First-principles data

double perovskite Ba$_2$MgTeO$_6$ | DFT (LDA) | ν (Hill average): 0.239 | polycrystalline longitudinal sound velocity: 6.125 km s⁻¹ | isotropic aggregate V$_S$: 3.588 km s⁻¹ | elastic-constant Debye temperature T$_D$: 505.1 K
As4Se3 (space group R-3m) | rVV10 (remark: without LO-TO splitting) | ω$_{max}$(Γ): 252 cm^-1
Sr2GeO4 (space group Fddd) | r²SCAN+D3(BJ) | E$_{form}$: -2.77 eV per atom
Ta3Ir5 (space group Amm2), at 12 GPa | DFT-r2SCAN | d$_{max}$ from Ir to its first coordination shell: 2.836 angstrom | ΔV/V$_0$: -3.563 %
CaCoPtO$_6$ (space group P312) | PBEsol+SOC | net magnetic moment μ: 0.27 μ_B/atom
Sn$_3$PtS$_4$Se$_2$Te$_2$ (space group P1) | r²SCAN+D3(BJ) | V/N: 25.0 Å^3/atom
TaRu (space group Pnma) | PET-OMat-S (machine-learned potential) | E$_{form}$: -0.26 eV per atom
In$_3$GaAlSb$_5$ (space group Imm2) | DFT-r2SCAN | density: 5.335 g/cc | mean NN distance: 2.744 angstrom | cell length a: 4.520 angstrom | lattice parameter b: 4.520 angstrom | unit-cell parameter c: 31.99 angstrom | Sb-site bond length averaged over the 4 nearest neighbours: 2.770 angstrom
Ca$_2$CdSe$_3$ (space group Immm) | AM05 (remark: doubtful: it includes the strain energy of another functional's geometry) | E$_{form}$: -1.24 eV per atom
PbGeSi$_6$ (space group R3m) | DFT-PBEsol | bulk modulus K: 77 GPa
LuMgPO (space group R$\bar{3}$m) | DFT-PBEsol (remark: without LO-TO splitting) | ω$_{max}$(Γ): 500 cm^-1
LaAgOS (space group P4/nmm) | DFT (LDA) | calculated smallest valence-to-conduction band gap at the same k-point: 1.330 eV